{"formula": "the reaction Ru(PhEt)(chd)* → Ru(PhEt)* + chd* on Ru(0001) precovered with 7.5 O per nm²", "case": "1.59 nm² cell, PhEt: ethylbenzene, chd: 1,3-cyclohexadiene", "xc": "harmonic transition-state theory on rev-vdW-DF2", "remark": "this method missed its lab check on clean surfaces' barriers; the path may rise further; only an estimate, as no saddle converged; may be too fast, as any rise to the separated fragments isn't counted", "log10 of the forward rate constant in s⁻¹ (200 °C)": -1.6, "log10 of the forward rate constant in s⁻¹ (300 °C)": 0.9, "log10 of the forward rate constant in s⁻¹ (400 °C)": 2.6}
{"formula": "the reaction Al(C2H5)I* → Al(C2H5)* + I* on Al/Cu-terminated η2-CuAl(001) (axes b < c < a)", "xc": "harmonic transition-state theory on rev-vdW-DF2", "remark": "this method missed its lab check on barriers; the saddle has no imaginary mode on a rigid slab", "log10 of the forward rate constant in s⁻¹ (200 °C)": 10.0, "log10 of the forward rate constant in s⁻¹ (300 °C)": 10.4, "log10 of the forward rate constant in s⁻¹ (400 °C)": 10.7, "log10 of the backward rate constant in s⁻¹ (300 °C, per site at unit coverages)": 9.8}
{"formula": "reaction Cu(vtms)* → Cu* + vtms* on Al/Cu-terminated θ-CuAl2(101)", "case": "vtms: vinyltrimethylsilane, SiC5H12", "xc": "harmonic transition-state theory on optB88-vdW//rev-vdW-DF2", "remark": "the same calculation in rev-vdW-DF2 missed its lab check on barriers; the saddle has no imaginary mode on a rigid slab", "log10 of the forward rate constant in s⁻¹ (200 °C)": 9.2, "log10 of the forward rate constant in s⁻¹ (300 °C)": 9.8, "log10 of the forward rate constant in s⁻¹ (400 °C)": 10.1, "log10 of the backward rate constant in s⁻¹ (300 °C, per site at unit coverages)": 8.4}
{"formula": "reaction cyclo[C(CH2)CCHCHCH]* → cyclo[CCCHCHCH]* + CH2* on Si-terminated ZrSi2(021) (axes c < a < b)", "xc": "harmonic transition-state theory on optB88-vdW//rev-vdW-DF2", "remark": "the same calculation in rev-vdW-DF2 missed its lab check on barriers; the barrier may be far too high, as the path may not begin at the reactant's lowest pose", "log10 of the forward rate constant in s⁻¹ (200 °C)": -0.5, "log10 of the forward rate constant in s⁻¹ (300 °C)": 2.0, "log10 of the forward rate constant in s⁻¹ (400 °C)": 3.8, "log10 of the backward rate constant in s⁻¹ (300 °C, per site at unit coverages)": 1.5}
{"formula": "IrF6(ads) → IrF5(ads) + F(ads) on Ir(211) at a Si precoverage of 3.7 nm⁻²", "case": "surface cell area 1.09 nm²", "xc": "harmonic transition-state theory on r2SCAN+rVV10//rev-vdW-DF2", "remark": "the same calculation in rev-vdW-DF2 missed its lab check on clean surfaces' barriers; it may split as it lands; may be too fast, as any rise to the separated fragments isn't counted; further bonds break past the saddle", "log10 of the forward rate constant in s⁻¹ (200 °C)": 12.3, "log10 of the forward rate constant in s⁻¹ (300 °C)": 12.4, "log10 of the forward rate constant in s⁻¹ (400 °C)": 12.4}
{"formula": "reaction Ti(C6H6)2* → Ti(cyclo[CCHCHCHCHCH])(C6H6)* + H* on Si-terminated C54-TiSi2(111) precovered with 7.7 CH3 per nm²", "case": "surface cell area 1.82 nm²", "xc": "harmonic transition-state theory on RPBE//rev-vdW-DF2", "remark": "the surface itself rearranges; the layer rearranges into a higher form than its reference, and a lower one may exist; the barrier may be too low, as DFT didn't follow the whole path; may be too fast, as any rise to the separated fragments isn't counted; the reactant is unbound in this method, so this means little", "log10 of the forward rate constant in s⁻¹ (200 °C)": -31.5, "log10 of the forward rate constant in s⁻¹ (300 °C)": -24.1, "log10 of the forward rate constant in s⁻¹ (400 °C)": -18.8}
{"formula": "decomposition of adsorbed RhCl(PF3)2 to adsorbed RhCl(PF3) and adsorbed PF3 on Rh(111) with 5.1 preadsorbed O atoms per nm²", "case": "surface cell area 1.57 nm²", "xc": "harmonic transition-state theory on r2SCAN+rVV10//rev-vdW-DF2", "remark": "the same calculation in rev-vdW-DF2 missed its lab check on clean surfaces' barriers; the barrier may be too high, as the path starts above the reactants' lowest state; the slab's lower magnetic state isn't used; may be too fast, as any rise to the separated fragments isn't counted", "log10 of the forward rate constant in s⁻¹ (200 °C)": 7.1, "log10 of the forward rate constant in s⁻¹ (300 °C)": 8.1, "log10 of the forward rate constant in s⁻¹ (400 °C)": 8.7, "log10 of the reaction probability per collision from the gas (300 °C, if the layer doesn't block it)": 0.0}
{"formula": "ligand release Al(N(CH3)2)Cl* → AlCl* + N(CH3)2* on the Al-terminated D023 ZrAl3(110) slab", "xc": "harmonic transition-state theory on r2SCAN+rVV10//rev-vdW-DF2", "remark": "the same calculation in rev-vdW-DF2 missed its lab check on barriers", "log10 of the forward rate constant in s⁻¹ (200 °C)": 3.4, "log10 of the forward rate constant in s⁻¹ (300 °C)": 5.1, "log10 of the forward rate constant in s⁻¹ (400 °C)": 6.4, "log10 of the backward rate constant in s⁻¹ (300 °C, per site at unit coverages)": 5.7}
{"formula": "the reaction Al(C2H5)3* → Al(C2H5)2* + C2H5* on Al-terminated RuAl(100) precovered with 2.5 acac per nm²", "case": "1.61 nm² cell, acac: acetylacetonate", "xc": "harmonic transition-state theory on RPBE//rev-vdW-DF2", "remark": "may be too fast, as any rise to the separated fragments isn't counted; the reactant is unbound in this method, so this means little", "log10 of the forward rate constant in s⁻¹ (200 °C)": 0.6, "log10 of the forward rate constant in s⁻¹ (300 °C)": 2.8, "log10 of the forward rate constant in s⁻¹ (400 °C)": 4.3}
{"formula": "adsorbed Mo(acac)3 → adsorbed Mo(CH3C(O)CC(CH3)O)(acac)2 + adsorbed H on Mo(110) pre-covered by H at 9.1 nm⁻²", "case": "1.75 nm² cell, acac: acetylacetonate", "xc": "harmonic transition-state theory on rev-vdW-DF2", "remark": "this method missed its lab check on clean surfaces' barriers; may be too fast, as any rise to the separated fragments isn't counted", "log10 of the forward rate constant in s⁻¹ (200 °C)": 8.6, "log10 of the forward rate constant in s⁻¹ (300 °C)": 9.4, "log10 of the forward rate constant in s⁻¹ (400 °C)": 10.0, "log10 of the reaction probability per collision from the gas (300 °C, if the layer doesn't block it)": 0.0}
{"formula": "the reaction cyclo[CH(SiCl)CHCHCHCH]* → (Cp)* + SiCl* on Mo/Si-terminated tetragonal MoSi2(110)", "xc": "harmonic transition-state theory on rev-vdW-DF2", "remark": "this method missed its lab check on barriers", "log10 of the forward rate constant in s⁻¹ (200 °C)": 4.6, "log10 of the forward rate constant in s⁻¹ (300 °C)": 6.2, "log10 of the forward rate constant in s⁻¹ (400 °C)": 7.3, "log10 of the backward rate constant in s⁻¹ (300 °C, per site at unit coverages)": 8.1}
{"formula": "SiH2I2* → SiH2I* + I* step on Co/Si-terminated CoSi(100) carrying 2.6 preadsorbed acetylacetonate (acac) ligands per nm²", "case": "1.56 nm² cell, acac: acetylacetonate", "xc": "harmonic transition-state theory on optB88-vdW//rev-vdW-DF2", "remark": "the same calculation in rev-vdW-DF2 missed its lab check on clean surfaces' barriers; it may split as it lands", "log10 of the forward rate constant in s⁻¹ (200 °C)": 10.6, "log10 of the forward rate constant in s⁻¹ (300 °C)": 11.0, "log10 of the forward rate constant in s⁻¹ (400 °C)": 11.2}
{"formula": "step Co(CH3NC(CH3)NCH2)L* → CoL* + CH3NC(CH3)NCH2* (L = N,N'-dimethylacetamidinate) on Co/Si-terminated CoSi2(110)", "case": "Me-amd: N,N'-dimethylacetamidinate", "xc": "harmonic transition-state theory on rev-vdW-DF2", "remark": "this method missed its lab check on barriers", "log10 of the forward rate constant in s⁻¹ (200 °C)": 9.5, "log10 of the forward rate constant in s⁻¹ (300 °C)": 10.5, "log10 of the forward rate constant in s⁻¹ (400 °C)": 11.2, "log10 of the backward rate constant in s⁻¹ (300 °C, per site at unit coverages)": -11.0}
{"formula": "the reaction SiClI2* → SiI2* + Cl* on Si-terminated HfSi(210) (axes b < c < a)", "xc": "harmonic transition-state theory on rev-vdW-DF2", "remark": "this method missed its lab check on barriers; only an estimate, as no saddle converged", "log10 of the forward rate constant in s⁻¹ (200 °C)": 10.5, "log10 of the forward rate constant in s⁻¹ (300 °C)": 10.9, "log10 of the forward rate constant in s⁻¹ (400 °C)": 11.1, "log10 of the backward rate constant in s⁻¹ (300 °C, per site at unit coverages)": 6.5}
{"formula": "the reaction MoO2Br2* → MoOBr2* + O* on Si-terminated Mo3Si(110) precovered with 3.7 N(CH3)2 per nm²", "case": "1.35 nm² cell", "xc": "harmonic transition-state theory on optB88-vdW//rev-vdW-DF2", "remark": "the same calculation in rev-vdW-DF2 missed its lab check on clean surfaces' barriers; the layer rearranges into a higher form than its reference, and a lower one may exist; the search may have missed a lower arrangement of the layer; may be too fast, as any rise to the separated fragments isn't counted", "log10 of the forward rate constant in s⁻¹ (200 °C)": 7.5, "log10 of the forward rate constant in s⁻¹ (300 °C)": 8.5, "log10 of the forward rate constant in s⁻¹ (400 °C)": 9.2, "log10 of the reaction probability per collision from the gas (300 °C, if the layer doesn't block it)": 0.0}
{"formula": "the reaction AlClI* → AlI* + Cl* on Al-terminated Ni2Al3(10-11)", "xc": "harmonic transition-state theory on optB88-vdW//rev-vdW-DF2", "remark": "the same calculation in rev-vdW-DF2 missed its lab check on barriers", "log10 of the forward rate constant in s⁻¹ (200 °C)": 9.1, "log10 of the forward rate constant in s⁻¹ (300 °C)": 9.6, "log10 of the forward rate constant in s⁻¹ (400 °C)": 10.0, "log10 of the backward rate constant in s⁻¹ (300 °C, per site at unit coverages)": 6.7}